Calculated properties

## TiN(100) (clean surface), tricarbonyl(trimethylenemethane)ruthenium adsorbed on a full inhibitor layer of diethyl disulfide (bound by Et2S2 → 2 C2H5S*; 2.8 per nm²), surface cell area 1.78 nm²
rev-vdW-DF2//r2SCAN+rVV10 results
remark: not checked against measurements; its electronic state is in doubt
E_ads of the molecule (negative = bound): -0.40 eV

## pristine amorphous HfO2, Mo(CO)6 adsorbed, surface cell area 1.19 nm²
transition-state theory on HSE06-D3(BJ)//r2SCAN+rVV10 results
remark: not checked against measurements; one patch of a glass that a learned potential made
activation energy for molecular desorption from the Arrhenius equation at 250 °C: 1.10 eV
log10 of the molecular desorption rate constant in s⁻¹ at 150 °C: 4.4
log10 of the molecular desorption rate constant in s⁻¹ at 250 °C: 7.0
log10 of the molecular desorption rate constant in s⁻¹ at 350 °C: 8.7
log10 of the molecular desorption rate constant in s⁻¹ at 450 °C: 9.9

## a-SiO2 (4.1 OH/nm²), reaction O-H* + Ru(tmm)(CO)3 → O-Ru(CO)3(tmm·H)* (Ru(tmm)(CO)3 = tricarbonyl(trimethylenemethane)ruthenium) at a full inhibitor layer of phenol (bound by phenol + OH* → C6H5O* + H2O; 4.1 per nm²), less one molecule per cell,, in-plane cell area 1.45 nm², pressure of the gas 10 Pa
transition-state theory on rev-vdW-DF2//r2SCAN+rVV10 results
remark: not checked against measurements; from a constrained structure, not a true saddle; one patch of a glass that a learned potential made; the slab has a lower form; with estimated vibrations
lg(k/s⁻¹) for the reaction starting from the adsorbed state, 250 °C: -6.5